Computed values

Hf2WN3 (I4/mmm, #139)
functional: DFT (r2SCAN)
volume: 11.2 Å³/atom

CuAuCdGeS3Te (P1, #1), external pressure of 1 GPa
functional: hybrid DFT (HSE06)
volume: 22.9 Å³/atom